Simulation summary

DFT (r2SCAN) run on Sc6CuTe2 in P-62m, I substituting for Te, 1 in 6 finished: length of lattice vector a = 7.788 angstrom, c lattice constant = 3.760 angstrom, average distance from the dopant site to its 9 nearest neighbors = 3.059 angstrom, ΔV_atom/V_atom = 0.055 %
DFT-PBEsol run on Al5InP2As4 in No. 1 finished: length of lattice vector a = 4.013 angstrom, lattice parameter b = 8.030 angstrom, c lattice constant = 8.971 angstrom, mass per unit volume = 3.703 g/cc, average distance from each atom to its closest neighbor = 2.424 angstrom, average distance between As and its 4 nearest neighbours = 2.477 angstrom
DFT-PBEsol run on KAuBr3, (100) film, about 11 Å thick (on the ordered crystal's own axes) finished: length of lattice vector a = 7.225 angstrom, lattice parameter b = 8.054 angstrom, average distance from each atom to its closest neighbor = 2.630 angstrom, height difference Δz between the highest and lowest atoms = 10.55 angstrom
DFT (r2SCAN) run on MgBaS2O8 in No. 148 finished: length of lattice vector a = 4.894 angstrom, c lattice constant = 21.89 angstrom, mass per unit volume = 3.882 g/cc, average distance from each atom to its closest neighbor = 1.641 angstrom, average distance between S and its 4 nearest neighbours = 1.475 angstrom
DFT-PBEsol run on RuLiO3 in No. 12, N_O (site 2 of 2), 16.7% N substitution finished: length of lattice vector a = 4.977 angstrom, lattice parameter b = 8.759 angstrom, c lattice constant = 4.973 angstrom, ΔV_atom/V_atom = 3.394 %
DFT (r2SCAN) run on InLa5Te4 in No. 87, P_Te, site fraction 1/16 finished: length of lattice vector a = 10.29 angstrom, c lattice constant = 6.492 angstrom, average distance from the dopant site to its 6 nearest neighbors = 3.050 angstrom, ΔV_atom/V_atom = -1.050 %
DFT (r2SCAN) run on AuCu2AlS4 in I-42m, Cd substituting for Al, 1 in 4 finished: length of lattice vector a = 5.377 angstrom, c lattice constant = 10.70 angstrom, average distance from the dopant site to its 4 nearest neighbors = 2.507 angstrom, ΔV_atom/V_atom = 1.538 %
DFT-PBEsol run on AlAgCo2 in No. 187 finished: length of lattice vector a = 2.671 angstrom, c lattice constant = 8.212 angstrom